First-principles data

LiCuIBr in P3m1 / PBE+U+SOC / lowest optical-branch frequency at the BZ center (negative for an imaginary mode) 40.29 1/cm